{"compound": "LaY2Al3", "space_group": "P4/mmm", "method": "r²SCAN", "La-5d N(E_F) per eV per La atom": 0.45, "La-4f N(E_F) per eV per La atom": 0.12, "Y-4d N(E_F) per eV per Y atom": 0.38, "Al-3p N(E_F) per eV per Al atom": 0.21}
{"compound": "SrMg₅In₆", "space_group": "Cmmm", "method": "r²SCAN", "Sr-4d N(E_F) per eV per Sr atom": 0.57, "In-5s N(E_F) per eV per In atom": 0.085, "In-5p N(E_F) per eV per In atom": 0.50}